First-principles data

Calculations on NaLi2V3O6 (space group Cm) with DFT (PBEsol) (remark: doubtful) yield a static relative permittivity of 14.8.
With MS-B86bl, we obtain for Mo2Se6Ti (space group #156) (-0.5% equibiaxial strain in (0001)) a calculated bandgap energy of 0.00 eV.
Calculations on GeHfO8SiZr (space group #119) with MACE-MPA-0 (machine-learned potential) yield an elastic stiffness constant C44 of 82.10 GPa, a maximum phonon frequency at Γ (simulation cell) of 921.0 1/cm, a Poisson's ratio from the Hill-averaged bulk and shear moduli of 0.313, a longitudinal acoustic velocity (polycrystalline average) of 7.241 km/s, a transverse sound velocity v_t of the polycrystalline aggregate of 3.776 km/s and a Debye temperature derived from elastic moduli of 555.3 K.
Calculations on Cs2Ag2ZnHgSe4 (space group C222) with DFT (PBEsol) (remark: doubtful: it relaxed to a cell whose proportions differ from the given one's by over 8%) yield an E_f of -0.61 eV atom⁻¹.
Calculations on AsCuGaZn4 (space group #123) with DFT (r2SCAN) (remark: doubtful: the k-mesh, or the interpolation on it, may be too coarse) yield a unit-cell edge length a of 3.866 Å and a c of 7.388 Å.
With DFT (PBEsol), we obtain for stannite-type copper zinc silicon selenide (remark: without LO-TO splitting) a highest Γ-point phonon frequency of 398 1/cm.
Calculations on MoSi2-type AlAu2 (space group #139) (-0.8% uniaxial strain parallel to [110]) with hybrid DFT (HSE06) yield a V/N of 16.4 Å³ per atom.
Calculations on BaSr3O4 (space group Pm-3m) (+2% biaxial strain in the (001) plane) with mBJ yield a calculated bandgap energy of 3.97 eV.
With vdW-DF, we obtain for aluminum monoxycarbide (space group #166) (+2% equibiaxial strain in (11-20)) a calculated bandgap energy of 0.45 eV.
With HLE16, we obtain for FK2O3Sb (space group #107) a calculated minimum direct energy gap of 1.496 eV.
With DFT (r2SCAN), we obtain for In3Pt2 (space group #12) a mean density of states in a window of roughly ±0.4 eV centred on E_F of 0.218 states/eV per atom and a maximum phonon frequency at Γ (simulation cell) of 186.9 1/cm.
Calculations on CaF6LiSc (space group #143) with PET-MAD-S 1.6 (machine-learned potential) yield an E_f of -3.99 eV atom⁻¹.